Calculated properties

Calculations on a (101) slab of tetragonal Y₁₁In₆Ge₄ in No. 139 (outermost layer 2 In, subsurface Y) with r2SCAN yield a surface formation energy of 1.27 J/m².

Calculations on S on the Zn site (S_Zn) in cubic Hg₃ZnS₄ in No. 215 with r²SCAN+rVV10 with HSE06 band edges yield a (+/2+) charge transition level above the VBM of 0.34 eV, a (+/2+) charge transition level below the CBM of 0.71 eV, a (0/+) charge transition level above the VBM of 0.64 eV and a (0/+) charge transition level below the CBM of 0.41 eV.

With r2SCAN, we obtain for a (010) slab of orthorhombic V₂C in No. 60 (outermost layer V₂C, subsurface V₂C) a shift of the outer C atoms toward the vacuum, relative to the slab midplane of 0.01 Å and a shift of the outer V atoms toward the vacuum, relative to the slab midplane of -0.21 Å.

With HSE06, we obtain for Al on a lattice site next to Sn on a lattice site (Al_C–Sn_C) in cubic C in No. 227 (remark: shallow levels aren't counted) a highest stable charge state q_max of 1 e and a minimum stable charge of -1 e.

With r²SCAN+rVV10 with HSE06 band edges, we obtain for N on S's site in Mo2Se3S in P3m1 a no. of unpaired electrons for defect charge 0 of 1 and a no. of unpaired electrons for defect charge -1 of 0.00.

Calculations on a (110) slab of cubic Sr₂Si (outermost layer Sr₂Si, subsurface Sr₂Si, from the bulk band edges) with HSE06 yield a conduction band minimum below the vacuum level of 2.58 eV.

With r²SCAN with HSE06 band edges, we obtain for an O monovacancy (V_O) in monoclinic La₂Si₂O₇ in No. 12 (Wyckoff position 2c at (0, 0, 0.5), growth conditions giving the defect its lowest formation energy) (remark: further charges may be stable) a formation energy in the +2 charge state with the Fermi level at the valence band maximum of -6.90 eV and a formation energy in the 0 charge state with the Fermi level at the valence band maximum of 1.70 eV.

With r2SCAN, we obtain for a (110) slab of orthorhombic LiWSbO₆ in No. 60 (outermost layer LiO, subsurface O, from the bulk band edges) a conduction band minimum below the vacuum level of 4.58 eV.